## NaCl-type scandium monoselenide, (110) slab, 3.8 Å thick film
r2SCAN meta-GGA results
density of states within about 0.2 eV of the Fermi level: 0.935 states/eV per atom